First-principles data

crystal & case & theory & remark & result \\
\hline
diffusion of the interstitial N in bulk B20 CoSi & - & r²SCAN & this method missed its lab check & energy barrier for migration 1.09 eV \\
4H-SiC & Ti_Si-Cl_C associate, 4H polytype, charge +1, spin 1, on the quasi-cubic site of C and the quasi-cubic site of Si, about Cs symmetry, nucleus: Ti with 4 C at 1.96 to 2.38 Å, 1 Cl at 2.41 Å and 1 Si at 2.63 Å, part of the defect and with the most spin & HSE & transition-metal guests' couplings missed their lab check; the ground state is unsure; the orbital term is left out, and may be large & dipolar hyperfine constant T for ⁴⁷Ti (A∥ = a_iso + 2T) 6.19 MHz \\
amorphous In-Zn oxide (In:Zn = 5:1) & interstitial H (charge 0; as H on metal; nearest metals Zn at 1.9 Å, Zn at 2.8 Å, Zn at 3.0 Å, In at 3.0 Å and In at 3.1 Å) & HSE & not checked against measurements; a learned potential made the glass & ½[ε(q+1/q) − ε(q/q−1)], positive if this form is never stable, counting only the hydride at -1 1.87 eV \\
paraguanajuatite (Bi2Se3) & Pd_Bi defect & DD-RSH-CAM & - & Pd–Se nearest-neighbour bond length for charge +1 2.53 Å; magnitude of the Pd displacement from its lattice site for defect charge +1 0.36 Å; Pd–Se nearest-neighbour bond length for charge 0 2.53 Å; magnitude of the Pd displacement from its lattice site for defect charge 0 0.31 Å; Pd–Se nearest-neighbour bond length for charge -1 2.50 Å; magnitude of the Pd displacement from its lattice site for defect charge -1 0.32 Å \\
a 5-atom Ti cluster on Ag(111) & lowest form found, unreacted with the surface & GGA-PBEsol & the same calculation in r2SCAN+rVV10 missed its lab check & island binding energy per atom with respect to well-separated adatoms (> 0 if bound) 1.27 eV; energy cost of splitting off one atom as an isolated adatom 1.59 eV; E_f/atom, referenced to the bulk metal 1.46 eV; cohesive energy per atom of the adsorbed cluster, including its bonding to the surface, vs. free atoms (positive = bound) 4.36 eV; energy to split into supported clusters of 3 and 2 atoms 1.65 eV \\
bare β-Ga2O3(010) & ordered monolayer of the thiol C10H5F17S (R-SH → RS* + H*, R = 1H,1H,2H,2H-perfluorodecyl, H* on a surface anion) & optB88-vdW on rev-vdW-DF2 geometries & not checked against measurements; the uncoated surface has a lower, rebuilt form; a small difference, which magnifies errors & reaction energy ΔEr per molecule inserted into the monolayer (from 1.46 to 2.91 molecules/nm², negative if downhill) -3.1 eV \\
the gas-phase protolysis Mo(NH2)F5 + NH3 → Mo(NH2)2F4 + HF & - & transition-state theory with Eckart tunneling on PBE0-D3(BJ)//ωB97X-D3(BJ) & the same calculation in ωB97M-V missed its lab check on rates & log10 of the high-pressure-limit rate constant (cm³ molecule⁻¹ s⁻¹) at 100 °C -19.9; log10 of the high-pressure-limit rate constant (cm³ molecule⁻¹ s⁻¹) at 200 °C -18.7; log10 of the high-pressure-limit rate constant (cm³ molecule⁻¹ s⁻¹) at 300 °C -17.8; log10 of the high-pressure-limit rate constant (cm³ molecule⁻¹ s⁻¹) at 400 °C -17.2 \\
aqueous hydrolysis of the silicon–nitrogen bond by H2O in silicon nitride modeled as the Si(OH)3-NHSiH3 cluster & 1 further explicit water, in pure water, associative path & ωB97M-V/SMD//B3LYP-D4 & this method missed its lab check & ΔE_elec of the reactant complex vs. separated reactants -34.7 kJ/mol; electronic energy of the first transition structure (Si–O formation accompanied by 2 H transfers) measured from the reactants at infinite separation 48.0 kJ/mol; electronic energy ΔE of the addition intermediate referenced to the free reactants -34.8 kJ/mol; ΔE_elec of the Si–N bond-breaking transition state TS2 vs. separated reactants -26.7 kJ/mol; E_elec(PC) rel. to isolated reactants -59.2 kJ/mol \\